r²SCAN run on CdCrO3(SO4) (P-1) finished: mean atomic volume = 15.6 Å³ per atom